Simulation summary

[r²SCAN+U] Ba₂MnO₃ [No. 15]: formation enthalpy = -2.6 eV/atom